Crystal & Space group & System & Functional & Result \\
\hline
BP3Ta8 & P422 & - & DFT (PBEsol) & DOS within ~0.4 eV of EF 0.536 states/eV per atom; energy of mixing ΔE_mix (reference states: Ta2B and Ta2P, both in space group I4/mcm) -21.67 meV/atom \\
AlAu & P-6m2 & In dopant on an Al site (In_Al), 3.7% In doping & DFT (PBEsol) & DOS within ~0.4 eV of EF 0.302 states/eV per atom \\